Simulation summary

With r2SCAN, we obtain for a (10-11)-oriented surface of La-Pd compound LaPd₅ in P6/mmm (outermost layer half a layer of Pd, subsurface Pd and Pd and, on the other side, outermost layer half a layer of Pd, subsurface LaPd₂) a mean surface energy of 1.51 J/m² and a mean tensile surface stress averaged over directions of 1.3 N/m.
Calculations on Fe on Si's site in BaSi4O9 in P-6c2 (site 2c at 1/3 2/3 0, in the growth that favours it most) with r²SCAN with HSE06 band edges yield a formation energy with Fermi level in mid gap of 0.57 eV.
With r²SCAN with HSE06 band edges, we obtain for the Nᵢ defect in Al₃O₃N in R-3m (in the growth that favours it most) (remark: further charges may be stable) a formation energy with Fermi level in mid gap of 6.13 eV.
Calculations on the (10-10) surface of ZrAuZn4 in P6/mmm (ending in 2 Zn over ZrAu) with r2SCAN yield a surface energy of 1.42 J/m2.